DFT results

compound  method  result
gas-phase reaction RhHCl2 + H2 → RhH2Cl + HCl  ωB97X-D3(BJ)  Rh-H distance (new bond in the first product) 1.50 Å; Rh-H Mayer bond order (new bond in the first product) 0.96; Hirshfeld charge on the Rh in the first product 0.34 e; H-Cl distance (new bond in the second product) 1.28 Å; H-Cl Mayer bond order (new bond in the second product) 0.99
vapor-phase ligand metathesis of Rh(CH2CHCH2)3 with GeH4 giving RhH(CH2CHCH2)2 and GeH3CH2CHCH2  ωB97X-D3(BJ)  Rh-H distance (new bond in the first product) 1.52 Å; Rh-H Mayer bond order (new bond in the first product) 0.86; Hirshfeld charge on the Rh in the first product 0.29 e; Ge-C distance (new bond in the second product) 1.96 Å; Ge-C Mayer bond order (new bond in the second product) 0.98; Hirshfeld charge on the Ge in the second product 0.28 e
vapor-phase ligand metathesis of RhH2Cl with BH3 giving RhH3 and BH2Cl  ωB97X-D3(BJ)  Rh-H distance (new bond in the first product) 1.51 Å; Rh-H Mayer bond order (new bond in the first product) 0.96; Hirshfeld charge on the Rh in the first product 0.23 e